Simulation summary

Bi2Se in P-3m1 was studied in LDA (remark: doubtful), where its density of states within about 0.4 eV of the Fermi level equals 0.444 states/eV per atom.
ReVSe4 in P-6m2 (under an applied pressure of 4.5 GPa) was studied in rev-vdW-DF2, where its change in volume equals -8.453 %.
Al4PAs2Sb in Pm (+2.4% [001] uniaxial strain) was studied in MACE-MPA-0 (machine-learned potential), where its energy relative to the unstrained cell equals 3.866 meV/atom and its uniaxial stress, positive in tension equals 2.140 GPa.
Cd8S2Se3Te3 in Pm was studied in PBE0@PBE, where its theoretical smallest direct gap equals 1.533 eV.
Within WC, MoW2Nb in P4mm (remark: doubtful: it includes the strain energy of another functional's geometry) is found to have an energy of formation of -0.1 eV/atom.
Within GFN1-xTB (tight binding), AgCu5I6 in Pm (-0.75% uniaxial strain along [010]) is found to have a hole mass (harmonic mean over directions) of 0.826 m_e, an energy relative to the unstrained cell of 0.240 meV/atom and a uniaxial stress, positive in tension of -0.338 GPa.
VAlSe4 in I-4 ((001) biaxial strain, ε = +1.2%) was studied in PET-OMAD-S+D3(BJ) (machine-learned potential), where its volume equals 24 Å³/atom.
ZnPtAg2 in P4/mmm was studied in SevenNet-l3i5 (machine-learned potential) (remark: doubtful: it relaxed to a cell whose proportions differ from the given one's by over 8%), where its elastic constant C11 equals 84.55 GPa, its elastic constant C12 equals 130.5 GPa, its elastic constant C13 equals 101.6 GPa, its elastic constant C33 equals 201.8 GPa and its elastic constant C44 equals 21.92 GPa.